Simulation summary

Within r²SCAN+rVV10, polar orthorhombic (Pca21) Hf0.5Zr0.5O2 with La on 12.5% of the cation sites and F on 6.25% of the anion sites (stress-free, one quasi-random Hf14Zr14La4O60F4 cell) (remark: not checked against measurements) is found to have an a-axis length of 5.327 Å, a lattice constant b of 5.122 Å and a lattice constant c of 5.170 Å. substitutional N_O defect at the (100) 180° domain wall of Pca2_1 Hf0.5Zr0.5O2 (wall retaining the tetragonal pattern and polar-layer alignment, layer-by-layer cation order along [001], q = -1, defect at reduced coordinates (0.25, 0.25, 0.25) of the nonpolar parent structure, 4-fold oxygen site, 51 Å² of wall per defect) was studied in PBEsol on r²SCAN+rVV10 geometries (remark: not checked against measurements; uncorrected for its images' field, which can attract the wall), where its magnitude of ΔE between the domains on either side of the wall equals 0.017 eV. Within PBE0-D3(BJ)//ωB97X-D3(BJ), the reaction AlF3(C2H4)(g) → AlF2(C2H4)(g) + F(g) (remark: not checked against measurements) is found to have a 0 K bond dissociation energy of 5.92 eV. Within r²SCAN-D4//PBE0-D3(BJ), the gas-phase reaction BEt3 → BHEt2 + C2H4 (remark: not checked against measurements) is found to have a 298 K reaction enthalpy of 144.7 kJ/mol. the Mg(SH)⁺ + SH + 2e⁻ channel in electron ionization of gas-phase Mg(SH)2 was studied in PBE0-D3(BJ)//ωB97X-D3(BJ) (remark: not checked against measurements), where its reaction threshold energy from thermochemistry at 0 K equals 10.81 eV. Within CCSD(T)//ωB97X-D3(BJ), the gas-phase dissociative ionization e⁻ + CClBrI2 → CClBrI⁺ + I + 2 e⁻ is found to have a reaction threshold energy from thermochemistry at 0 K of 9.36 eV. Within transition-state theory on rev-vdW-DF2//r²SCAN+rVV10, bis(cyclopentadienyl)dihydridomolybdenum adsorbed on amorphous WO3 with 4.1 OH/nm² (model of the native oxide on W) (10 Pa gas pressure, 1.46 nm² cell) (remark: not checked against measurements; one patch of a glass that a learned potential made) is found to have a log10 θeq of the intact molecule at 250 °C, neglecting reactions of -3.0. A Zn atom (bonded to 4 O; to 5 O without the defect; 2.46 Å from the defect) at an O vacancy holding two H (charge +2; as one H on metal and a hydroxyl; the missing O was bonded to 1 In, 1 Ga and 1 Zn; nearest metals Ga at 1.8 Å, In at 2.4 Å, Zn at 2.5 Å, Zn at 3.0 Å and Ga at 3.6 Å) in amorphous InGaZnO4 was studied in r2SCAN (remark: such values missed their lab check; a learned potential made the glass), where its electric quadrupole interaction constant C_Q(⁶⁷Zn) equals 16.7 MHz and its ηQ equals 0.69.